Simulation summary

With HSE06+SOC, we obtain for electrons as charge carriers in kesterite Cu₂BeSnSe₄ a Seebeck coefficient at 900 K and a carrier concentration of 1e+18 cm⁻³ of -529 uV/K, a Seebeck coefficient at 900 K and a carrier concentration of 1e+19 cm⁻³ of -340 uV/K, a Seebeck coefficient at 900 K and a carrier concentration of 1e+20 cm⁻³ of -180 uV/K and a Seebeck coefficient at 900 K and a carrier concentration of 1e+21 cm⁻³ of -70 uV/K.

Calculations on MgNiSiO₄ olivine (temperature: 300 K) with r2SCAN+U yield a third- to second-order force ratio F3/F2 in percent at classical thermal displacements of 14, a four-phonon percentage of the total scattering rate of heat-carrying phonons of 4 and an off-diagonal contribution to lattice thermal conductivity in percent of 4.

Calculations on MnTe2O5 (P42/nbc) with r2SCAN+U yield a Mn phonon band center of 174 1/cm, a Te phonon band center of 177 1/cm and an O phonon band center of 416 1/cm.

Calculations on Sr8CaP6 (R-3) with r2SCAN+SOC (remark: The undoped crystal's own electrons and holes change the coefficient by 10 μV/K or more up to 10¹⁸ per cm³ at 900 K, and the second set's often at heavier doping and lower temperature too. Those values hang on the gap, and on giving electrons and holes the same relaxation time. r2SCAN usually makes a gap too narrow. HSE06 gives these bands a gap of 1.23 eV) yield a σ/τ at zero doping and T = 600 K of 0.00072 ×10¹⁸ per Ω m s and a σ/τ at zero doping and T = 900 K of 0.025 ×10¹⁸ per Ω m s.